Simulation summary

DFT-r2SCAN run on amorphous-phase InGaZnO₄, In atom (bonded to 6 O; 3.88 Å from the defect) at an O vacancy holding one H (charge +1; as H on metal; the missing O was bonded to 2 In and 1 Zn; nearest metals In at 2.0 Å, In at 2.2 Å, Zn at 2.6 Å, Ga at 3.4 Å and Ga at 3.6 Å) (remark: such values missed their lab check, which had only other elements; a learned potential made the glass; includes a lasting rearrangement of the glass) finished: QCC C_Q for In-115 = -222 MHz, EFG asymmetry parameter η = 0.02